{"formula": "Cs2MnO2", "sg": "Ibam, No. 72", "xc": "r2SCAN+U", "max. atomic moment [μB]": 3.94, "magnetic polarization J [T]": 0.00, "ferromagnetic stabilization energy relative to the lowest competing magnetic order [meV per magnetic atom]": -116}
{"formula": "BaCoTeO6", "sg": "P312, No. 149", "xc": "r2SCAN+U", "max. atomic moment [μB]": 0.96, "magnetic polarization J [T]": 0.00, "ferromagnetic stabilization energy relative to the lowest competing magnetic order [meV per magnetic atom]": -1}
{"formula": "columbite-type NiV2O6", "sg": "Pbcn", "xc": "r2SCAN+U", "remark": "the magnetic order is undecided", "max. atomic moment [μB]": 1.67, "magnetic polarization J [T]": 0.26, "ferromagnetic stabilization energy relative to the lowest competing magnetic order [meV per magnetic atom]": 0.2}
{"formula": "CeCmO4", "sg": "P21/m", "xc": "DFT-r2SCAN", "max. atomic moment [μB]": 5.91, "magnetic polarization J [T]": 0.93, "abs(P(EF)) [%]": 100, "ferromagnetic stabilization energy relative to the lowest competing magnetic order [meV per magnetic atom]": 7}
{"formula": "Mo6RuGe", "sg": "Pm-3", "xc": "DFT-r2SCAN", "remark": "the magnetic order is undecided", "max. atomic moment [μB]": 0.21, "magnetic polarization J [T]": 0.04, "abs(P(EF)) [%]": 22, "ferromagnetic stabilization energy relative to the lowest competing magnetic order [meV per magnetic atom]": 3}
{"formula": "CaTiTa3V2Co2Ru4Sb7", "sg": "R3m", "xc": "DFT-r2SCAN", "max. atomic moment [μB]": 1.10, "magnetic polarization J [T]": 0.00, "ferromagnetic stabilization energy relative to the lowest competing magnetic order [meV per magnetic atom]": -22}
{"formula": "ZrV2", "sg": "I41/amd, No. 141", "xc": "DFT-r2SCAN", "remark": "the magnetic order is undecided", "max. atomic moment [μB]": 1.26, "magnetic polarization J [T]": 0.00, "abs(P(EF)) [%]": 0.00, "ferromagnetic stabilization energy relative to the lowest competing magnetic order [meV per magnetic atom]": -35}
{"formula": "Ag3Cr7O12", "sg": "P63/mcm, No. 193", "xc": "r2SCAN+U", "remark": "the magnetic order is undecided", "max. atomic moment [μB]": 2.44, "magnetic polarization J [T]": 0.00, "ferromagnetic stabilization energy relative to the lowest competing magnetic order [meV per magnetic atom]": -50}
{"formula": "zinc-blende MnS", "measured": "ordered moment 5 μB (β, for Mn, 4.7 K)", "xc": "r2SCAN+rVV10", "max. atomic moment [μB]": 4.09, "magnetic polarization J [T]": 0.00, "ferromagnetic stabilization energy relative to the lowest competing magnetic order [meV per magnetic atom]": -210}
{"formula": "HfMo2O5", "sg": "Cmcm", "xc": "r2SCAN+U", "max. atomic moment [μB]": 1.71, "magnetic polarization J [T]": 0.00, "ferromagnetic stabilization energy relative to the lowest competing magnetic order [meV per magnetic atom]": -23}
{"formula": "α-Ti2O3", "xc": "r2SCANh", "max. atomic moment [μB]": 0.48, "magnetic polarization J [T]": 0.00}
{"formula": "V2RuSi", "sg": "F-43m, No. 216", "xc": "DFT-r2SCAN", "max. atomic moment [μB]": 1.79, "magnetic polarization J [T]": 0.44, "abs(P(EF)) [%]": 89, "ferromagnetic stabilization energy relative to the lowest competing magnetic order [meV per magnetic atom]": 50}
{"formula": "Zn3Mn2FeSn6N12", "sg": "I-4, No. 82", "xc": "DFT-r2SCAN", "remark": "the magnetic order is undecided", "max. atomic moment [μB]": 3.85, "magnetic polarization J [T]": 0.20, "abs(P(EF)) [%]": 82, "ferromagnetic stabilization energy relative to the lowest competing magnetic order [meV per magnetic atom]": -164}
{"formula": "CaVO3", "sg": "P-1, No. 2", "xc": "r2SCAN+U", "remark": "the magnetic order is undecided", "max. atomic moment [μB]": 0.78, "magnetic polarization J [T]": 0.20, "ferromagnetic stabilization energy relative to the lowest competing magnetic order [meV per magnetic atom]": 0.0}
{"formula": "K2TlCo8Te8", "sg": "P4/mmm, No. 123", "xc": "DFT-r2SCAN", "max. atomic moment [μB]": 2.02, "magnetic polarization J [T]": 0.00, "abs(P(EF)) [%]": 0.00, "ferromagnetic stabilization energy relative to the lowest competing magnetic order [meV per magnetic atom]": -26}
{"formula": "Mg4FeS5", "sg": "R-3m, No. 166", "xc": "DFT-r2SCAN", "max. atomic moment [μB]": 3.46, "magnetic polarization J [T]": 0.00, "ferromagnetic stabilization energy relative to the lowest competing magnetic order [meV per magnetic atom]": -2}
{"formula": "NaSrCl4", "sg": "I41/amd", "xc": "DFT-r2SCAN", "max. atomic moment [μB]": 0.24, "magnetic polarization J [T]": 0.00, "abs(P(EF)) [%]": 0.00, "ferromagnetic stabilization energy relative to the lowest competing magnetic order [meV per magnetic atom]": -3}
{"formula": "W3O5(PO4)2", "sg": "P21/c, No. 14", "xc": "r2SCAN+rVV10", "remark": "the magnetic order is undecided", "max. atomic moment [μB]": 0.28, "magnetic polarization J [T]": 0.06, "abs(P(EF)) [%]": 41, "ferromagnetic stabilization energy relative to the lowest competing magnetic order [meV per magnetic atom]": 0.0}
{"formula": "BeTaN2", "sg": "P63mc", "xc": "DFT-r2SCAN", "remark": "the magnetic order is undecided", "max. atomic moment [μB]": 0.22, "magnetic polarization J [T]": 0.23, "abs(P(EF)) [%]": 83}
{"formula": "NiTi2O5", "sg": "Cmcm, No. 63", "xc": "DFT-r2SCAN", "max. atomic moment [μB]": 1.61, "magnetic polarization J [T]": 0.00, "ferromagnetic stabilization energy relative to the lowest competing magnetic order [meV per magnetic atom]": -4}
{"formula": "Ba3GaO5", "sg": "I4/mcm, No. 140", "xc": "DFT-r2SCAN", "max. atomic moment [μB]": 0.50, "magnetic polarization J [T]": 0.08, "abs(P(EF)) [%]": 100, "ferromagnetic stabilization energy relative to the lowest competing magnetic order [meV per magnetic atom]": 24}
{"formula": "Fe3Ni", "sg": "Cmmm, No. 65", "xc": "DFT-r2SCAN", "max. atomic moment [μB]": 2.86, "magnetic polarization J [T]": 2.24, "abs(P(EF)) [%]": 63, "ferromagnetic stabilization energy relative to the lowest competing magnetic order [meV per magnetic atom]": 42}
{"formula": "Ca3Zn2V3O12", "sg": "I41/acd, No. 142", "xc": "r2SCAN+U", "remark": "the magnetic order is undecided", "max. atomic moment [μB]": 0.74, "magnetic polarization J [T]": 0.05, "ferromagnetic stabilization energy relative to the lowest competing magnetic order [meV per magnetic atom]": 0.0}
{"formula": "LiNiO2", "sg": "C2/m, No. 12", "xc": "DFT-HSE06", "max. atomic moment [μB]": 0.85, "magnetic polarization J [T]": 0.00, "ferromagnetic stabilization energy relative to the lowest competing magnetic order [meV per magnetic atom]": -50}